Calculated properties

| Crystal | Symmetry | measured | Theory | Remark | Result |
|---|---|---|---|---|---|
| Na2NiFe2O5 | R3m | - | r2SCAN+U | the magnetic order is undecided | max. atomic moment 4.02 μ_B; Js 0.22 T; energy of the lowest non-ferromagnetic order relative to the ferromagnetic state -26 meV per magnetic atom |
| NiAs-type iron(II) selenide | - | - | DFT (r2SCAN) | - | max. atomic moment 3.29 μ_B; Js 0.00 T; spin polarization ratio at the Fermi energy (absolute value) 0.0 %; energy of the lowest non-ferromagnetic order relative to the ferromagnetic state -179 meV per magnetic atom |
| copper titanate (CuTiO3) | P4/nmm | - | r2SCAN+rVV10 | - | max. atomic moment 0.51 μ_B; Js 0.00 T; energy of the lowest non-ferromagnetic order relative to the ferromagnetic state -81 meV per magnetic atom |
| Co2TiTa2Te4 | P-3m1 | - | r2SCAN+rVV10 | - | max. atomic moment 1.04 μ_B; Js 0.00 T; spin polarization ratio at the Fermi energy (absolute value) 0.0 %; energy of the lowest non-ferromagnetic order relative to the ferromagnetic state -55 meV per magnetic atom |
| Cs3Ru2I9 | R3m | - | r2SCAN+rVV10 | - | max. atomic moment 0.77 μ_B; Js 0.00 T |
| V4IrPtB4 | Pmmm | - | DFT (r2SCAN) | - | max. atomic moment 0.09 μ_B; Js 0.01 T; spin polarization ratio at the Fermi energy (absolute value) 0.0 % |
| europium fluorobromide (EuBrF) | R-3m | - | DFT (r2SCAN) | the magnetic order is undecided | max. atomic moment 6.74 μ_B; Js 1.04 T; energy of the lowest non-ferromagnetic order relative to the ferromagnetic state 0.0 meV per magnetic atom |
| ordered W0.5Mo0.5F3 | P4/mmm | - | r2SCANh | - | max. atomic moment 1.69 μ_B; Js 0.00 T; energy of the lowest non-ferromagnetic order relative to the ferromagnetic state -168 meV per magnetic atom |
| NaMnCl4 | R-3 | - | r2SCAN+U | - | max. atomic moment 3.77 μ_B; Js 0.31 T; energy of the lowest non-ferromagnetic order relative to the ferromagnetic state 18.3 meV per magnetic atom |
| PdZrF6 | R-3 | - | DFT (r2SCAN) | - | max. atomic moment 1.47 μ_B; Js 0.00 T; energy of the lowest non-ferromagnetic order relative to the ferromagnetic state -6 meV per magnetic atom |
| BaCoF4 | Cmc21 | ordered moment = 3.4 μB (for Co, 4.7 K) | DFT (PBE) | - | max. atomic moment 2.50 μ_B; Js 0.00 T; energy of the lowest non-ferromagnetic order relative to the ferromagnetic state -53 meV per magnetic atom |
| AgMnCl3 | Cmcm | - | DFT (r2SCAN) | - | max. atomic moment 4.43 μ_B; Js 0.00 T; energy of the lowest non-ferromagnetic order relative to the ferromagnetic state -14 meV per magnetic atom |
| Rb2RhCl6 | Fm-3m | - | r2SCAN+rVV10 | - | max. atomic moment 0.55 μ_B; Js 0.05 T; spin polarization ratio at the Fermi energy (absolute value) 100 %; energy of the lowest non-ferromagnetic order relative to the ferromagnetic state 7 meV per magnetic atom |
| K3TiS4 | P-421c | - | r2SCAN+rVV10 | - | max. atomic moment 0.16 μ_B; Js 0.05 T; spin polarization ratio at the Fermi energy (absolute value) 98 %; energy of the lowest non-ferromagnetic order relative to the ferromagnetic state 14 meV per magnetic atom |
| ZnGa4TcTe8 | P-4 | - | r2SCAN+rVV10 | - | max. atomic moment 3.17 μ_B; Js 0.00 T; energy of the lowest non-ferromagnetic order relative to the ferromagnetic state -75 meV per magnetic atom |
| Ti2VS4 | C2/m | - | r2SCAN+D4 | - | max. atomic moment 1.95 μ_B; Js 0.00 T; spin polarization ratio at the Fermi energy (absolute value) 0.0 %; energy of the lowest non-ferromagnetic order relative to the ferromagnetic state -86 meV per magnetic atom |